Simulation summary

ordered Cd0.5Zn0.5Te (110) (space group Pmc21, orthorhombic), 7.7 Å thick
functional: SOGGA
surface energy: 0.26 J/m²

W2Mo13 (space group P-1), (100) surface, 10.2 Å film
functional: HSE06
remark: doubtful: it includes the strain energy of another functional's geometry
surface energy: 3.55 J/m²

Sc6S5 (space group C2/m, monoclinic), S_{i}[0], in the sulfur-rich limit, using a cell of 33 atoms
functional: PET-OMat-S (machine-learned potential)
formation energy: -3.63 eV

Ru2Rh (space group P3m1, trigonal)
functional: PBEsol
lattice constant a: 2.692 Å
lattice constant c: 25.56 Å

ZnGa4Al5 (space group P-1, triclinic)
functional: HSE06
density of states within about 0.4 eV of the Fermi level: 0.318 states/eV per atom

Zn2SnSe4 (space group I-42m, tetragonal), V_{Se}[0], 35-site supercell
functional: r²SCAN
calculated widest gap near the Fermi level: 1.476 eV
calculated gap between filled and empty levels: 1.476 eV

L11 PdAg, V_{Pd}[0], in the palladium-rich limit, using a cell of 32 atoms
functional: SG4
remark: doubtful: it includes the strain energy of another functional's geometry
formation energy: 1.77 eV

4H-CdBr2, 2D slab, layer count 4
functional: HSE12s
electron affinity: 3.89 eV

MgScNi4 (space group F-43m, cubic), Zn_{Ni}, 1 in every 16 substituted
functional: MS0
density of states within about 0.4 eV of the Fermi level: 0.701 states/eV per atom

Mo6CoAg (space group Pm-3, cubic), Co_{Ag}[0], 32-site supercell
functional: PBEsol
density of states within about 0.4 eV of the Fermi level: 1.071 states/eV per atom
spin polarisation near the Fermi level: -13.30 %
largest spin moment on one atom: 0.939 μB

Cd2Zn4S2Te3Se (space group C2, monoclinic)
functional: HSE06
formation energy: -0.53 eV per atom

BaYCu2Ge2 (space group P-3m1, trigonal), Rb_{Ba}, 1 in every 4 substituted
functional: PBEsol
density of states within about 0.4 eV of the Fermi level: 0.406 states/eV per atom

La6GaSb2 (space group P-62m, hexagonal)
functional: SevenNet-l3i5 (machine-learned potential)
volume: 32.5 Å³ per atom

PrCu2Sn2 (space group P4/nmm, tetragonal)
functional: PBEsol+SOC
density of states within about 0.2 eV of the Fermi level: 1.901 states/eV per atom
largest spin moment on one atom: 1.966 μB
largest orbital moment on one atom, in size: 1.956 μB

chalcopyrite AgAlTe2, Mo_{Al}, 1 in every 8 substituted
functional: MACE-MPA-0+D3(BJ) (machine-learned potential)
substitution energy: 2.72 eV

Y3Au2Al3 (space group P31m, trigonal), Ni_{Au}, 1 in every 6 substituted
functional: r²SCAN
density of states within about 0.4 eV of the Fermi level: 0.589 states/eV per atom

Sr2B2S5 (space group P1), P substituting for S (site 5 of 5), 1 in 20
functional: BEEF-vdW
net spin moment of the cell: 1 μB
largest spin moment on one atom: 0.337 μB

MgZr6Bi2 (space group P31m), neutral Mg interstitial, 27-atom cell, from the pure elements
functional: r2SCAN+SOC
remark: doubtful: it includes the strain energy of another functional's geometry
formation energy: 3.08 eV

Hf4IrAs (space group P4/mcc)
functional: PBEsol
formation energy: -0.74 eV per atom

chalcopyrite ZnSnP2 (space group I-42d), Y substituting for Sn, 1 in 8
functional: HSE06
remark: doubtful: it includes the strain energy of another functional's geometry
substitution energy: -0.39 eV

SrAl2Ge2O8 (space group P-3)
functional: r2SCAN+D3(BJ)
calculated band gap: 4.57 eV

Cr4Fe (space group I4/m, tetragonal)
functional: r²SCAN
calculated band gap: 0.00 eV

LaSbO4 (001) (space group C2/c, monoclinic), 10.2 Å thick
functional: PBEsol+D3(BJ)
calculated smallest direct gap: 2.130 eV

Ca3Au8Si3 (space group P-1), Cu substituting for Au (site 4 of 4), 1 in 16
functional: PBEsol
lattice constant a: 4.463 Å
lattice constant b: 8.205 Å
lattice constant c: 8.407 Å
mean distance from the doped site to its 11 nearest neighbours: 2.837 Å
change in volume per atom: -1.004 %

Sn2Ge7Si3 (space group Cm, monoclinic)
functional: PET-OMAD-S (machine-learned potential)
shear modulus (Hill average): 34.18 GPa
Young's modulus (Hill average): 86.81 GPa
Poisson's ratio (Hill average): 0.270
Vickers hardness (empirical estimate): 5.161 GPa

MgY2CoC (space group P4/mmm, tetragonal)
functional: PBEsol
density of states within about 0.4 eV of the Fermi level: 0.606 states/eV per atom

Na2LiRhH6 (space group Fm-3m, cubic)
functional: PBEsol
lattice constant a: 7.185 Å

WTi2SiC4 (space group Pm, monoclinic), Si_{i}[0], 32-site supercell
functional: r²SCAN
largest shift of a host atom: 1.762 Å

ordered Hf0.4Zr0.4Ti0.2Se2 (space group Cm, monoclinic), 2D slab, layer count 2
functional: rev-vdW-DF2
ionization potential: 5.66 eV

MgSc2Sn (space group P4/mmm, tetragonal), Mg_{Sn}[0], 32-site supercell
functional: r²SCAN
mean outward shift of the defect site's first shell of neighbours: -0.006 Å
largest shift of a host atom: 0.035 Å

thortveitite-type Sc2Si2O7
functional: GW (G0W0@r2SCAN)
calculated widest gap near the Fermi level: 7.455 eV
calculated gap between filled and empty levels: 7.455 eV

ordered Mg0.25Zn0.75Se0.5S0.5 (space group Cmm2, orthorhombic)
functional: r2SCAN-L
volume: 22.0 Å³ per atom